Computed values

1. rhombohedral C3Sc4 [R-3m]: r2SCAN calculated band gap E_g 0.06 eV
2. Cr4BO8 [Pnma]: r2SCAN+U (remark: the magnetic order is undecided) net magnetic moment μ 0.85 Bohr magnetons per atom
3. cubic Mn4NbV [F-43m]: PBEsol calculated band gap E_g 0.00 eV
4. hexagonal FeO5ScZn2 [P63/mmc]: r2SCAN+U ρ 4.96 g/cc, energy relative to the most stable decomposition products 24 meV atom⁻¹
5. cubic NiO6Sc3 [Pa-3]: r2SCAN+U net magnetic moment μ 0.00 Bohr magnetons per atom
6. monoclinic AsInN4Zn2 [Pc]: r2SCAN net magnetic moment μ 0.00 Bohr magnetons per atom
7. rhombohedral BCuO3 [R-3c]: r2SCAN+U ρ 4.78 g/cc, energy relative to the most stable decomposition products 151 meV atom⁻¹
8. monoclinic Pt2ScTi [Cm]: r2SCAN volume 17.2 Å³/atom